First-principles data

Crystal  Symmetry  Theory  Remark  Magnetization M [Bohr magnetons per atom]
tetragonal Pd2Hf2Mg  P4/mbm  DFT (PBE)  -  0.00
hexagonal Sn2CuMn4Sb2  P-6m2  r2SCAN meta-GGA  -  0.00
rhombohedral U5P2S3  R-3m  r2SCAN meta-GGA  the magnetic order is undecided  1.31
triclinic Ge3B4O8Te4  P1  DFT (PBE)  -  0.00
cubic AlCu4Sc  F-43m  r2SCAN meta-GGA  -  0.00
trigonal Sn3CoSe8  P-3m1  r2SCAN+rVV10  -  0.00
trigonal InTl2NaF6  P-3m1  PBE0  -  0.00
trigonal LaSr2F7  P3m1  HSE06 hybrid DFT  -  0.00
monoclinic thallium(I) hydroxide  P21  rev-vdW-DF2  -  0.00
monoclinic AuCsAs2  C2/m  r2SCAN+rVV10  -  0.00
trigonal strontium iodate  P-3  HSE06+D3  -  0.00
rhombohedral Cd2Mg2SeS3  R-3m  r2SCAN+rVV10  -  0.00
KAgCl2  I41/amd  r2SCAN+rVV10  -  0.00
α-iron oxyhydroxide  -  r2SCAN meta-GGA  -  0.00
trigonal calcium iodide  P-3m1  vdW-DF3-opt2  -  0.00
AlBN2  P21/c  r2SCAN meta-GGA  -  0.00
monoclinic Hg2Mg3Li4  C2/m  r2SCAN meta-GGA  -  0.00
Li3Cr2TiO6  C2/m  r2SCAN+U  -  0.00
triclinic Mn3F10  P-1  r2SCAN+U  -  0.85
monoclinic magnesium oxalate  P21/c  r2SCAN meta-GGA  -  0.00
trirutile-type V2LiF6  -  r2SCAN meta-GGA  -  0.56
NaAuCO3  P63/mcm  r2SCAN meta-GGA  -  0.00
monoclinic NaPSeS2  P21  r2SCAN meta-GGA  -  0.00
orthorhombic HgBi2Se4  Cmc21  r2SCAN+rVV10  -  0.00